{"compound": "the reaction CH2C(O)CHC(CH2)O* → CH2C(O)CHC(CH)O* + H* on Rh(111) precovered with 6.0 CO per nm²", "system": "1.01 nm² cell", "method": "r²SCAN+rVV10//rev-vdW-DF2", "remark": "not checked against measurements; the slab's lower magnetic state isn't used", "reaction energy (each species adsorbed separately) [eV]": 0.72}